First-principles data

Li2YLuF8 (I-4) by LDA (remark: doubtful: it includes the strain energy of another functional's geometry) => energy of mixing from LiYF4 and LiLuF4 in the I41/a structure 0.190 meV/atom